Simulation summary

compound; case; method; remark; result
transition state for diffusion of S into the Si/Ti-terminated C54-TiSi2(131) surface; axes a < b < c, 1.4 S atoms/nm², between its most stable site on the surface and that 2.15 to 4.3 Å deep; rev-vdW-DF2; the saddle leads to a state with a displaced host atom; "largest shift in a host atom's position 1.97 Å; host-lattice distortion energy E_dist 4.38 eV"
fluorine interstitial in the subsurface region of θ-CuAl₂(001) (Al-terminated); 1.4 F atoms/nm², lowest-energy site within 2.15 Å below the surface; rev-vdW-DF2; -; "largest shift in a host atom's position 0.39 Å; host-lattice distortion energy E_dist 0.88 eV"
oxygen interstitial in the subsurface region of Cu(100); O adlayer at 5.1 at./nm² (3 at./cell), most weakly held atom buried at its energetically preferred site no more than 2.15 Å down, rest of the layer still on the surface; rev-vdW-DF2; -; "maximum displacement d_max of any host atom in response to all O in the supercell 1.08 Å; elastic energy stored in the cell's host lattice by all its oxygen atoms 1.44 eV"
transition state for diffusion of O into the Mo/Si-terminated tetragonal MoSi2(110) surface; 1.9 O atoms per nm², between the lowest-energy site up to 2.15 Å below the surface and the lowest-energy site 2.15–4.3 Å below it; rev-vdW-DF2; -; "largest shift in a host atom's position 0.48 Å; host-lattice distortion energy E_dist 1.76 eV"
fluorine interstitial in the subsurface region of Rh(110); 1.6 F atoms/nm², lowest-energy site within 2.15 Å below the surface; rev-vdW-DF2; a host atom moved far off its site; "largest shift in a host atom's position 1.34 Å; host-lattice distortion energy E_dist 2.28 eV"
S in a subsurface interstitial site below the Si-terminated (011) face of RhSi in the MnP structure; axis convention b < a < c, θ(S) = 1.3 nm⁻², preferred site 0–2.15 Å deep; rev-vdW-DF2; metastable, as a structure with a displaced host atom lies over 1 eV lower; "largest shift in a host atom's position 0.89 Å; host-lattice distortion energy E_dist 3.13 eV"
the transition state for diffusion of S into the Si-terminated NiSi2(111) surface; 2.0 S atoms/nm², between its most stable site up to 2.58 Å deep and that 2.58 to 5.16 Å deep; rev-vdW-DF2; a whole plane shifted sideways, so it may depend on the slab's size; "largest shift in a host atom's position 0.99 Å; host-lattice distortion energy E_dist 3.95 eV"